compound	space group	functional	real dielectric function ε1(633 nm)	ε2 at 633 nm
hexagonal CaMn₆Ge₆	No. 191	r²SCAN	4.4	24